DFT results

r2SCAN meta-GGA predicts that Pt3GaB(01-12) surface [R32] has a work function of 5.04 eV.

r2SCAN meta-GGA gives Zr2RhAl3(21-31) surface [R-3m] a work function of 3.88 eV.

r2SCAN meta-GGA predicts that MnNiSi2(100) surface [P2_1] has a work function of 4.77 eV.

r2SCAN meta-GGA predicts that the (0001) surface of PrPdSb [P63/mmc] has a work function of 1.96 eV.

r2SCAN meta-GGA predicts that Th2Mo2C3(31-1) surface [C2/m] has a work function of 3.11 eV.

r2SCAN meta-GGA gives Ti5MnSb2(110) surface [I4/mcm] a work function of 4.10 eV.

r2SCAN+rVV10 predicts that the (001) surface of ZrSn2 [Fddd] has a work function of 4.02 eV.

r2SCAN meta-GGA gives NbOsB(120) surface [Pbam] a work function of 4.68 eV.

r2SCAN meta-GGA gives the (021) surface of ScHf3N4 [Cmmm] a work function of 1.94 eV.

r2SCAN meta-GGA predicts that Lu3Al(20-21) surface [P6_3/mmc] has a work function of 3.48 eV.

r2SCAN meta-GGA gives BaRhP(201) surface [P2_13] a work function of 2.86 eV.

r2SCAN meta-GGA gives the (11-20) surface of Mg13Ir3 [R-3c] a work function of 3.30 eV.